{"compound": "CaPt3Si (1 0 0)", "space_group": "I4mm", "system": "4.0 Å film", "method": "PBEsol", "remark": "doubtful", "density of states within about 0.2 eV of the Fermi level [states/eV per atom]": 0.200}
{"compound": "MgSn2Y (1 0 0)", "space_group": "I4/mmm", "system": "6.8 Å film", "method": "SCAN+rVV10", "density of states within about 0.2 eV of the Fermi level [states/eV per atom]": 0.478}
{"compound": "PdAg4Sn", "system": "(100) film, about 9 Å thick (on the ordered crystal's own axes), with Ni for the outermost Ag", "method": "TM", "density of states within about 0.2 eV of the Fermi level [states/eV per atom]": 0.636}
{"compound": "S2Sc3Se (1 0 0)", "space_group": "Immm", "system": "7.4 Å film", "method": "PBEsol", "density of states within about 0.2 eV of the Fermi level [states/eV per atom]": 0.596}
{"compound": "AlCoIrTi", "space_group": "P4mm", "method": "SG4", "density of states within about 0.2 eV of the Fermi level [states/eV per atom]": 0.620, "mean Fermi velocity [10⁵ m/s]": 2.371}
{"compound": "Ag2Pd3S (0 0 1)", "space_group": "P4132", "system": "7.2 Å film", "method": "r2SCAN", "density of states within about 0.2 eV of the Fermi level [states/eV per atom]": 0.502}
{"compound": "Hf2In3Ti4 (1 0 0)", "space_group": "C2/m", "system": "6.9 Å film", "method": "vdW-DF-cx", "density of states within about 0.2 eV of the Fermi level [states/eV per atom]": 1.170}
{"compound": "Al2Au4CuMg (10-10)", "space_group": "R-3m", "system": "5.1 Å film", "method": "vdW-DF-cx", "remark": "doubtful: the cells may differ in a second way, such as a distortion that only some of them made, so their differences needn't come from the stated change", "density of states within about 0.2 eV of the Fermi level [states/eV per atom]": 0.325}